formula, space group, case, method, remark, result
SnGe₁₃, Cm, -, SevenNet-l3i5 (machine-learned potential), without LO-TO splitting, highest zone-center phonon 227 cm⁻¹
GaIn₅N₆, P3m1, (112̄0)-plane biaxial strain: +3%, GFN1-xTB (tight binding), -, "energy relative to the unstrained cell 12.14 meV/atom; mean in-plane stress, positive in tension 3.826 GPa"